Simulation summary

Task: estimate the r2SCAN+rVV10 result for a (110) slab of orthorhombic copper(I) dicyanamide (CuC2N3) (Cmcm).
Answer: ionization potential (IP) 5.73 eV

Q: What does HSE give for kesterite Ag2GeS4Zn (I-4)?
A: The minimum site-exchange energy of two unlike atoms is 0.56 eV.

Task: estimate the GGA-PBEsol result for a (11-24) slab of NiAs-type titanium monoantimonide.
Answer: γ_surf 1.34 J/m^2

Task: estimate the r2SCAN+rVV10 result for tetragonal Sc5Se4Si (I4/m).
Answer: net magnetization 0.00 μB/atom

Task: estimate the r²SCAN result for a neutral Ga vacancy in In3GaO6 (R-3).
Answer: net magnetic moment of the vacancy supercell relative to the pristine supercell 1 Bohr magnetons

Task: estimate the a fit to the RPA's screening (on r2SCAN's bands) result for cubic BMgO3Rb (P2_13).
Answer: screening parameter μ 1.39 Å⁻¹

Q: What does r²SCAN give for a (112) slab of orthorhombic yttrium nickelate perovskite?
A: The ΔE_ads of undissociated H2 at the r²SCAN level is -0.16 eV.

Task: estimate the r²SCAN result for langasite-type Al3Ca3NbO14Si2.
Answer: ρ 3.49 g/cm³, decomposition energy (negative if stable) 17 meV atom⁻¹ and atomisation energy per atom 6.42 eV/atom

Q: What does r²SCAN give for defect chalcopyrite ZnGa2Se4 (I-4)?
A: The ρ is 5.10 g/cm³, the decomposition energy (negative if stable) is -26 meV atom⁻¹ and the atomisation energy per atom is 3.24 eV/atom.
When it is measured, the density is 5.21 g/cm³ (defect chalcopyrite, structure type marked uncertain).

Task: estimate the r2SCAN, against HSE06's band edges result for Cr incorporated on the Sc sublattice in monoclinic O6Sc3Y (P2_1/m).
Answer: donor level below the CBM 2.86 eV and min(E_T − E_V, E_C − E_T) for the deepest defect level 1.41 eV

Q: What does r²SCAN give for monoclinic N2ScTi (C2/m)?
A: The atomic volume is 10.3 Å³ per atom.

Q: What does r2SCAN+rVV10 give for CdI2-type vanadium diiodide?
A: The formation energy from the elements is -0.85 eV/atom.
As measured, VI2 (P-3m1) has a formation enthalpy of -264 kJ/mol (298 K).

Q: What does r²SCAN give for Cu3IO4 (Fm-3m)?
A: The G-modulus is 53 GPa and the Young's modulus is 142 GPa.

Task: estimate the G₀W₀@r2SCAN (with r2SCAN's spin-orbit coupling added) result for Ag2MgSiTe4 (I-42m).
Answer: calculated min. direct gap (G0W0, incl. SOC) 1.45 eV and calculated E_g,dir − E_g (G0W0+SOC) 0.00 eV

Q: What does r²SCAN give for orthorhombic B7Co4Nb3 (Cmcm)?
A: The G-modulus is 189 GPa and the Young's modulus is 467 GPa.

Q: What does r²SCAN give for a (011) slab of orthorhombic AsTeTi (Immm)?
A: The adsorption energy E_ads of Cl at the r2SCAN level is -0.177 eV.

Task: estimate the r²SCAN result for a (031) slab of triclinic Cu13Si2 (P-1).
Answer: ΔE_ads of undissociated CO2 at the r²SCAN level -0.09 eV

Q: What does r²SCAN give for Mg4Rh5In (R-3m) (elements: metals)?
A: The minimum site-exchange energy of two unlike atoms is -0.06 eV.

Q: What does r²SCAN give for the (001) surface of ZnGaAlO4 (Imma)?
A: The γ_surf is 1.44 J/m^2.

Q: What does r2SCAN+rVV10 give for monoclinic Ca3Si2O6(OH)2·2H2O (Cc)?
A: The net magnetization is 0.00 μB/atom.

Task: estimate the HSE result for rhombohedral barium arsenate (Ba3(AsO4)2) (R-3m).
Answer: calculated minimum direct energy gap 6.57 eV

Task: estimate the r2SCAN+rVV10 result for a (210) slab of orthorhombic Ge4S3Te (Pmn2_1).
Answer: semilocal electron affinity χ = E_vac − E_C 4.06 eV and ionisation energy I at the semilocal level 4.78 eV

Task: estimate the r²SCAN result for a dilute Cu solute in Ta4CN (C2/m).
Answer: enthalpy of solution of Cu 1.61 eV, E_sol(Cu) at the solubility limit 1.61 eV, lattice volume change per dissolved copper atom -1.4 Å³ and heat of solution at saturation minus that from the element 0.00 eV

Task: estimate the r²SCAN result for tetragonal Mn2Si2Sm (I4/mmm).
Answer: formation energy from the elements -0.63 eV/atom